DFT results

monoclinic ZrO<sub>2</sub>, Se-on-O substitution, charge +1, spin 1/2, on the O site with 3 Zr at a mean 2.09 Å, about C1 symmetry, nucleus: Zr with 6 O at 2.03 to 2.25 Å and 1 Se at 2.95 Å, 2.95 Å from the atom with the most spin / DD-PBE0 on HSE06 geometries (remark: this charge is never the stable one) / quadrupolar coupling constant of ⁹¹Zr: -47.5 MHz / ∫(ρ↑ − ρ↓) dV over the atom's Voronoi cell: 0.028 electrons
HfZrO<sub>4</sub> (hafnium zirconium oxide) (Pc), pair made of a F-on-O substitution and a Ta-on-Hf substitution, polar orthorhombic phase, Hf and Zr in alternate (001) planes, charge -1, spin 1/2, on the O site with 2 Hf and 2 Zr at a mean 2.19 Å, about C1 symmetry, nucleus: Zr with 7 O at 2.04 to 2.31 Å, 3.17 Å from the atom with the most spin / r2SCAN on HSE06 geometries (remark: not checked against measurements; this charge is never the stable one) / quadrupolar coupling constant of ⁹¹Zr: -25.2 MHz